[r²SCAN] CeY3N4 (Pm-3m, #221): enthalpy of formation = -1.87 eV per atom
[r2SCAN+U] BiCuO2 (P2_1/m, #11): enthalpy of formation = -1.00 eV per atom
[SCAN] Sr2MnAlO5 (Ima2): enthalpy of formation = -2.96 eV per atom
[r²SCAN] TaGa2Al (P4/mmm, #123): enthalpy of formation = -0.05 eV per atom
[HSEsol] Mg5Cd24SiSe30 (C2, #5): enthalpy of formation = -0.80 eV per atom
[r2SCAN+rVV10] HgZn3Se4 (P-43m): enthalpy of formation = -0.66 eV per atom
[r2SCAN+U] NaBiV2O8 (C2/m, #12): enthalpy of formation = -1.93 eV per atom
[r²SCAN] BaAg2SiSe2S2 (C2, #5): enthalpy of formation = -1.00 eV per atom
[r²SCAN] Al2CO (Pna2_1, #33): enthalpy of formation = -1.43 eV per atom
[r2SCAN+rVV10] K2SbAsF10 (P1): enthalpy of formation = -2.70 eV per atom
[r2SCANh] wurtzite-derived Mg2SbN3 (Cmc2_1, #36): enthalpy of formation = -0.53 eV per atom
[r2SCAN+rVV10] Ba2ScInSe5 (Cmc2_1, #36): enthalpy of formation = -1.85 eV per atom
[r²SCAN] CuMgScS3 (R3m, #160): enthalpy of formation = -1.51 eV per atom
[r2SCAN+rVV10] RbGa5 (Pmn2_1, #31): enthalpy of formation = -0.03 eV per atom
[r²SCAN] Tl2SnO3 (Cmcm, #63): enthalpy of formation = -1.14 eV per atom
[r²SCAN] Zn3Be4O7 (P6_3, #173): enthalpy of formation = -2.34 eV per atom
[r²SCAN] Zr2Si2AsSe (P4/nmm, #129): enthalpy of formation = -1.02 eV per atom
[r²SCAN] Cd2O(SO4) (C2/c, #15): enthalpy of formation = -1.43 eV per atom
[r2SCAN+rVV10] RbSr2Co5Ge5 (P4/nmm, #129): enthalpy of formation = -0.28 eV per atom
[r²SCAN] VReFeSi (F-43m, #216): enthalpy of formation = -0.33 eV per atom
[r²SCAN] TiNiH3 (Cmcm, #63): enthalpy of formation = -0.35 eV per atom
[HSEsol] Mg26SiSe27 (F-43m): enthalpy of formation = -1.33 eV per atom
[r2SCAN+rVV10] Sr3GeSe3S (R3m): enthalpy of formation = -1.85 eV per atom
[r²SCAN] PbSm2ZrO7 (P-4m2, #115): enthalpy of formation = -3.04 eV per atom